According to DFT (r2SCAN), Au<sub>6</sub>In<sub>5</sub>GeSe<sub>12</sub> (P1) has a density ρ of 6.74 g/cm3, a formation energy with respect to competing phases of 38 meV per atom and a cohesion energy of 3.18 eV atom⁻¹.
According to DFT (r2SCAN), Tm<sub>3</sub>MgPt<sub>12</sub> (P4/mmm) has a density ρ of 18.28 g/cm3, a formation energy with respect to competing phases of 6 meV per atom and a density of states at the Fermi level of 0.75 per eV per atom.
At the DFT (r2SCAN) level, CsCl-type RhIn shows a density ρ of 10.99 g/cm3, a formation energy with respect to competing phases of -46 meV per atom, a cohesion energy of 4.44 eV atom⁻¹ and a density of states at the Fermi level of 0.64 per eV per atom.
According to DFT (r2SCAN), Sc<sub>2</sub>GeSe (R-3m) has a density ρ of 4.80 g/cm3, a formation energy with respect to competing phases of 2 meV per atom, a cohesion energy of 5.04 eV atom⁻¹ and a density of states at the Fermi level of 0.15 per eV per atom.
According to DFT (r2SCAN), LaHf<sub>2</sub>NbN<sub>4</sub> (P2<sub>1</sub>/m) has a density ρ of 10.52 g/cm3, a formation energy with respect to competing phases of 53 meV per atom, a cohesion energy of 6.95 eV atom⁻¹ and a density of states at the Fermi level of 0.29 per eV per atom.
According to DFT (r2SCAN), TiOI<sub>2</sub> (Cmc2<sub>1</sub>) has a density ρ of 2.91 g/cm3, a formation energy with respect to competing phases of 52 meV per atom and a cohesion energy of 4.26 eV atom⁻¹.
At the DFT (r2SCAN) level, Zr<sub>7</sub>N<sub>9</sub> (C2/m) shows a density ρ of 6.47 g/cm3, a formation energy with respect to competing phases of -2 meV per atom, a cohesion energy of 7.01 eV atom⁻¹ and a density of states at the Fermi level of 0.07 per eV per atom.
According to DFT (r2SCAN), Pd<sub>7</sub>Te (Fm-3m) has a density ρ of 11.56 g/cm3, a formation energy with respect to competing phases of 40 meV per atom, a cohesion energy of 3.99 eV atom⁻¹ and a density of states at the Fermi level of 1.29 per eV per atom.